cubic HfAuNiZn (F-43m) by DFT-PBEsol → lowest Γ-point phonon frequency excluding acoustic modes (imaginary reported as negative) 87.63 cm^-1
tetragonal HfLiNi (I4mm) by PET-OMat-S (machine-learned potential) → Hill shear modulus 34.94 GPa, E<sub>VRH</sub> 91.38 GPa, elastic constant C<sub>11</sub> 128.3 GPa, elastic constant C<sub>12</sub> 76.96 GPa, elastic constant C<sub>13</sub> 53.03 GPa, elastic constant C<sub>33</sub> 102.8 GPa